Simulation summary

Calculations on a Si atom (bonded to 4 O at 1.60 to 1.62 Å; bonded to the added O; 0.3 Å into the Si from the interface) at interstitial O (charge 0; 0.1 Å into the Si from the interface) in a stack of SiO2-on-Si(001) system compressed by 1.5% along both in-plane axes with PBEsol ΔSCF on HSE06 geometries (remark: atoms' shifts narrowly missed their lab check; one small model of the interface; the frozen core made Si's shifts 12% too large in test molecules) yield a Si 2p XPS chemical shift from the mean binding energy inside the defect-free silicon of 2.89 eV, an initial-state (IS) core-level shift ΔEIS of Si 2p, with the mean binding energy inside the defect-free silicon taken as zero of 1.25 eV and a screening contribution to the Si 2p binding-energy shift with respect to the average inside the silicon without the defect of 1.64 eV.